Computed values

At the MACE-MPA-0 (machine-learned potential) level, CuZnO2 in P4/nmm shows a heat of formation of -0.88 eV per atom. According to DFT (LDA), MnPb in P213, #198 (remark: doubtful: it includes the strain energy of another functional's geometry) has a heat of formation of 0.53 eV per atom. At the PET-OMAD-S (machine-learned potential) level, ZrSi2N4 in Cc, #9 shows a heat of formation of -1.24 eV per atom. At the SevenNet-l3i5 (machine-learned potential) level, LiDy4MnCd2 in R-3m, #166 shows a heat of formation of -0.08 eV per atom.